First-principles data

Calculations on Br2 H1 Tl1 (space group I4/mcm, No. 140) (strained +1.5% in shear between [110] and [001]) with TASK yield a computed smallest valence-to-conduction band gap at the same k-point of 4.441 eV.

Calculations on C6H14N4O4S2 (space group P-1, No. 2) (pressure: 1 GPa) with HSE06+D3 yield a computed smallest valence-to-conduction band gap at the same k-point of 3.695 eV.

With DFT-HSE06, we obtain for Ca1 O1 ((110) plane strained biaxially by -3.6%, remaining dimensions unchanged) a computed smallest valence-to-conduction band gap at the same k-point of 5.581 eV, a direction-averaged hole mass mh (harmonic mean) of 0.833 mₑ and a mean in-plane normal stress in the tension-positive convention of -12.08 GPa. When unstrained Ca1 O1 (NaCl type, Fm-3m) is measured, the smallest direct gap is 6.88 eV (single crystal, 2 K, direct gap at X point).

With BEEF-vdW, we obtain for Ga4 In3 N7 (space group R3m, No. 160) a computed smallest valence-to-conduction band gap at the same k-point of 0.309 eV.